DFT results

fluorinated hexagonal wurtzite (P6_3mc) ZnO(10-10) with 11.9 F/nm², ligand transfer F* + HfCl4 → Cl* + HfFCl3, which hands Cl to a top Zn atom (originally bonded to 4 F and 1 O), A = 1.34 nm² per surface cell
functional: HSE06-D3(BJ)//r2SCAN+rVV10
remark: not checked against measurements; the surface is metastable, as it has a lower form
E(most strongly bound state found) − E(separated reactants): -2.59 eV
energy of the separated products relative to the most strongly bound state found: 1.82 eV

ZnF2 (110), ligand transfer F* + NbCl5 → Cl* + NbFCl4, which hands Cl to a top Zn atom (originally bonded to 5 F), A = 1.65 nm² per surface cell
functional: ωB97M-V//r2SCAN+rVV10
remark: not checked against measurements
E(most strongly bound state found) − E(separated reactants): -2.06 eV